Calculated properties

Q: What does r2SCAN+rVV10 give for stannite-type CuZn2GaSe4?
A: The compression modulus is 70 GPa.